First-principles data

- Pt4SeS3Te4, 2D sheet: HSE06@PBE calculated band gap 1.42 eV
- AgTi3 in No. 221, (111) face, 4.7 Å thick layer: DFT (PBEsol) (remark: doubtful) total density of states (TDOS) at E_F 1.905 states/eV per atom
- titanium aluminum carbide 312 MAX phase, Hf_{Ti} (3-fold site), site fraction 1/24: r2SCAN meta-GGA substitution energy E_sub 0.27 eV
- NiMo in No. 129: DFT (PBEsol) DOS within ~0.2 eV of E_F 1.264 states/eV per atom, average Fermi velocity 2.120 10⁵ m/s
- InAl2P3 in P3m1, neutral In-on-P antisite (next to 3 Al and 1 In), 24-atom cell, from the pure elements: SevenNet-0 (machine-learned potential) E_form 2.55 eV
- lead fluoride in No. 225, (111) face, 3.5 Å thick layer: DFT (PBE) electron affinity 3.30 eV
- Hf3GeSi2N8 in Pm: DFT (PBEsol) (remark: doubtful) E_f -1.12 eV atom⁻¹
- Ti2LaKO6 in No. 38: DFT (PBEsol) unit-cell parameter a 7.813 Å, b 5.501 Å, c-axis length 5.501 Å
- Zn2SeS in P2: Stillinger-Weber (force field) (remark: doubtful: it relaxed to a cell whose proportions differ from the given one's by over 8%) volume 20.1 Å³ per atom
- Pt4SSe4Te3 in No. 6: MACE-MPA-0 (machine-learned potential) (remark: doubtful: it includes the strain energy of another functional's geometry) E_f -0.10 eV atom⁻¹
- m-hafnium oxide, (001) face, 10.5 Å thick layer: r2SCAN meta-GGA mean NN distance 1.995 Å, distance between the top and bottom atomic planes of the slab 9.895 Å, separation of the closest pair of atoms 1.964 Å
- MoSSe in No. 160, P_{S}, at a (0001) biaxial strain of -3% (ordered structure's axes), site fraction 1/12: PBE+D3(BJ) substitution energy E_sub 1.82 eV
- SnGeSi in No. 8: DFT (PBEsol) volume 25.4 Å³ per atom
- double perovskite barium yttrium tantalate in No. 225: DFT (PBE) volume 15.4 Å³ per atom
- Al2Sc3N5 in No. 12, (100) face, 13.2 Å thick layer: DFT (PBE) calculated band gap 0.92 eV
- GaAlAsP in I212121: r2SCAN+D3(BJ)-ATM θ_D from elastic constants 426.7 K